Task: estimate the rev-vdW-DF2 result for the reaction Rh(Me-amd)(CO)2* → Rh(CO)2* + Me-amd* on Rh(111) precovered with 1.9 Me-amd per nm² (1.57 nm² cell, Me-amd: N,N'-dimethylacetamidinate) (remark: the saddle has no imaginary mode on a rigid slab; the saddle is mainly another motion than the bond's breaking).
Answer: Rh-N distance in the transition state (breaking bond) 2.32 Å, net Bader charge on the adsorbate in the transition state -0.71 e and zero-point correction to the forward barrier 0.00 eV